Computed values

At the DFT (r2SCAN) level, SrCaHf$_2$O$_6$ (space group Pmc2$_1$, #26) (remark: doubtful: two programs disagree under PBEsol) shows a hole mass (harmonic mean over directions) of 0.954 m_e.